formula	symmetry	method	total magnetic moment per atom [μB/atom]
LaYMn4Si4 (lanthanum yttrium manganese silicide)	Cmmm	r2SCAN	0.90